Computed values

## Ge(110) surface with its remaining dangling bonds terminated by H, reaction AsH2* + H* → AsH* + H2(g) (elimination from an adsorbed fragment; the group's H leaves with the other site's H) at two bonded surface atoms (Ge-AsH2 and Ge-H), lateral cell area of 1.36 nm²
RPBE//r²SCAN+rVV10 results
remark: not checked against measurements; the path's product lies well above the lowest
reverse reaction barrier relative to the adsorbed product state: 0.08 eV

## amorphous SiO2 slab with an areal density of 4.1 OH per nm², etch step (*O)SiF3 + HF(g) + NH3(g) → *OH + NH3(g) + SiF4(g) (HF breaking the last Si-O back bond, with NH3 as the proton's relay; once the site has reacted with 1 HF), starting geometry around one Si atom: Si-F bonds of 1.56, 1.57 and 1.57 Å, Si-O bond of 1.59 Å, in a cell of 1.45 nm²
HSE06-D3(BJ)//r²SCAN+rVV10 results
remark: r2SCAN+rVV10 missed its lab check on barriers; a barrierless path may exist; a higher saddle may lie on the way; one patch of a glass that a learned potential made; one site of one small amorphous model; the product is barely a minimum; the saddle covers only a later part of the step; the saddle covers only part of the step; the surface is metastable, as it has a lower form
activation energy of the reverse reaction, measured from the adsorbed products: 0.03 eV

## Si(111) with one H bonded to every outermost Si atom, etch step OH(g) → OH (on its neighbour Si and a further Si), with the surface's Si-Si parted (the first reaction of OH• near the Si-Si back bond of (*Si)2Si(OH)2; once the site has reacted with 1 H2O), A = 1.15 nm² per surface cell
HSE06-D3(BJ)//r²SCAN+rVV10 with a ωB97M-V cluster correction results
remark: r2SCAN+rVV10 missed its lab check on barriers; a barrierless path may exist; a lower path may exist; another bond may react more easily; its electronic state is in doubt; semilocal DFT tends to lower or remove radicals' barriers
reverse activation energy from an intermediate: 0.07 eV

## Si(001) 2x1 (rest of the surface covered with H), reaction Ge2H5* + H* → GeH2* + GeH4(g) (elimination from an adsorbed fragment; the group's GeH3 leaves with the other site's H, and its Ge atom bonds to that site) at the two atoms of one dimer (Ge-Ge2H5 and Ge-H), lateral cell size 2.36 nm²
rev-vdW-DF2//r²SCAN+rVV10 results
remark: not checked against measurements; other bonds change too
reverse-direction barrier height, max rise from a minimum to a saddle: 0.90 eV